First-principles data

According to r²SCAN+rVV10, TiS (P4/nmm) has a net magnetization of 0.0 μ_B/atom.
At the r²SCAN+rVV10 level, indium(II) telluride (InTe) (R3m) shows a shear modulus of 13 GPa and an elastic modulus (E) of 34 GPa.
At the DFT (r2SCAN) level, hydrogen in an interstitial position (H_i) in beryllium silicon nitride (BeSiN2) (Pmc21) shows a change in total magnetic moment of the cell on adding one H atom of 1 Bohr magnetons.
At the r²SCAN+rVV10 level, Ge2SbTeZr2 (P4/nmm) shows an E_f of -0.8 eV/atom.